compound	symmetry	system	theory	remark	result
(001) orthorhombic La2Sb surface	No. 62	5.2 Å thin film	r2SCAN	-	work function 2.8 eV
orthorhombic Al6PAs5	No. 21	neutral antisite phosphorus on the aluminum sublattice (PAl) (next to 3 As and 1 P), pure-element reservoirs, 48-atom supercell	PBEsol	-	formation energy 2.6 eV
monoclinic Sc2CrF8	No. 12	-	r2SCAN	doubtful	electron effective mass 2.35 m_e
monoclinic Al3BAsP3	No. 8	-	PET-MAD-S 1.6 (machine-learned potential)	-	longitudinal speed of sound in a polycrystal 7.663 km/s; transverse speed of sound in a polycrystal 4.546 km/s; elastic Debye temperature 564.2 K
hexagonal Co2Pd	No. 189	-	HSEsol	doubtful: the cells may be in different spin or electronic states, so their differences needn't come from the stated change	density of states within about 0.2 eV of the Fermi level 0.365 states/eV per atom; spin polarisation near the Fermi level -40.44 %; largest spin moment on one atom 2.177 μB
hexagonal KYO2	No. 194	neutral hydrogen interstitial (H_i), periodic cell with 32 atoms	HSE06	doubtful	net spin moment of the cell 0.500 μB; largest spin moment on one atom 0.046 μB
(110) cubic ScPdCuSn surface	No. 216	9.1 Å thin film	PBEsol	-	surface energy 1.3 J/m2
orthorhombic Mg2Cd3SSe4	No. 44	arsenic-on-selenium substitution (AsSe) (next to 1 Cd and 3 Mg), 1 out of 12	r²SCAN+D3(BJ)-ATM	-	calculated widest gap near the Fermi level 0.980 eV; calculated gap between filled and empty levels 0.478 eV
hexagonal HfTiAsP	No. 186	-	r2SCAN	-	lattice constant a 3.642 Å; lattice constant c 12.20 Å
(010) orthorhombic Mg8Ag2In surface	No. 44	21.3 Å thin film	LDA	doubtful: it includes the strain energy of another functional's geometry	surface energy 0.9 J/m2
tetragonal Pt12PdIn3	No. 123	germanium-on-indium substitution (GeIn) (site 1 of 2), 1 out of 6	SCAN+rVV10	doubtful: it includes the strain energy of another functional's geometry	substitution energy 0.7 eV
CaPtH4	-	(001)-oriented slab, ≈10-Å-thick layer with the outermost H substituted by Br, indices in the ordered crystal's lattice basis	r2SCAN	doubtful	work function 3.4 eV
tetragonal K4InBr5	No. 87	sulfur-on-bromine substitution (SBr) (next to 2 In and 4 K), 1 out of 20	r2SCAN	-	lattice constant a 10.40 Å; lattice constant c 6.572 Å; mean distance from the doped site to its 6 nearest neighbours 3.055 Å; change in volume per atom -1.735 %
rhombohedral Mg3Ag2Al7	No. 166	neutral magnesium vacancy (VMg) (20-fold site), pure-element reservoirs, 48-atom supercell	r2SCAN	doubtful	formation energy 0.9 eV
Pd4Cu3In2	C2/m	-	r2SCAN	-	formation energy -0.3 eV/atom
hexagonal MnCoGe	No. 194	vanadium-on-germanium substitution, 1 out of 12	SevenNet-l3i5 (machine-learned potential)	-	substitution energy 0.3 eV
triclinic Cs2Al2As2O9	No. 2	tin-on-arsenic substitution (SnAs), 1 out of 8	PET-OMat-S (machine-learned potential)	-	substitution energy 1.7 eV
YSc2AlN4	C2/m	neutral Sc vacancy, 32-atom cell	r2SCAN	doubtful: the moment doesn't fit the electron count, so bands are partly filled on this k-mesh	net spin moment of the cell 2.056 μB; largest spin moment on one atom 0.461 μB
RbScGaF7	Amm2	-	PBEsol	-	shear modulus (Hill average) 35.22 GPa; Young's modulus (Hill average) 93.16 GPa; highest zone-centre vibration of the computed cell 545.8 cm⁻¹; Poisson's ratio (Hill average) 0.322; longitudinal speed of sound in a polycrystal 5.712 km/s; transverse speed of sound in a polycrystal 2.925 km/s
ZrTaCo4	F-43m	neutral Zr vacancy, 24-atom cell, from the pure elements	r2SCAN	-	formation energy 2.1 eV
tetragonal MgAu6Ge	No. 123	-	HSE06	-	density of states within about 0.4 eV of the Fermi level 0.290 states/eV per atom
(010) monoclinic Mg2Cd3Se2Te3 surface	No. 8	4.5 Å thin film	HSE06	-	mean distance to the nearest neighbour 2.603 Å; distance between the film's outermost nuclei 3.041 Å; shortest distance between two atoms 2.488 Å
Ca3Zr3Te3S2O16	P1	middle pair	PBEsol	-	interaction energy of the pair (negative for attraction) -0.166 eV
tetragonal Zr4WZn3	No. 123	silver-on-zinc substitution (AgZn) (next to 1 W, 5 Zn and 8 Zr), 1 out of 12	r2SCAN	-	lattice constant a 3.372 Å; lattice constant c 13.17 Å; mean distance from the doped site to its 14 nearest neighbours 3.120 Å; change in volume per atom 0.572 %
tetragonal Sr2PtH4	No. 139	neutral strontium vacancy (VSr), pure-element reservoirs, 35-atom supercell	MS0	doubtful: it includes the strain energy of another functional's geometry	formation energy 5.9 eV
(010) orthorhombic CdZnS2 surface	No. 26	6.9 Å thin film	HISS	-	calculated smallest direct gap 3.489 eV
(010) monoclinic Y6CSe3S2 surface	No. 12	5.8 Å thin film	HSE06	doubtful: it includes the strain energy of another functional's geometry	surface energy 1.0 J/m2
(101) tetragonal MgZr3Co2 surface	No. 123	8.8 Å thin film	PBEsol	-	surface energy 1.8 J/m2
rhombohedral Ca4Mg3	No. 148	neutral antisite calcium on the magnesium sublattice (CaMg), periodic cell with 28 atoms	HSE06	-	density of states within about 0.4 eV of the Fermi level 0.740 states/eV per atom
tetragonal Rh4PtGa5	No. 123	neutral platinum vacancy (VPt), periodic cell with 40 atoms	r2SCAN	-	density of states within about 0.4 eV of the Fermi level 0.329 states/eV per atom
tetragonal LaFeCoB2	No. 119	-	HSE06	-	shear modulus (Hill average) 82.14 GPa; Young's modulus (Hill average) 206.7 GPa; Poisson's ratio (Hill average) 0.258; longitudinal speed of sound in a polycrystal 6.047 km/s; transverse speed of sound in a polycrystal 3.454 km/s; elastic Debye temperature 482.5 K
rhombohedral Sc4Ag2ZnAl	No. 166	neutral antisite silver on the zinc sublattice (AgZn), periodic cell with 32 atoms	HSE06	-	density of states within about 0.4 eV of the Fermi level 0.551 states/eV per atom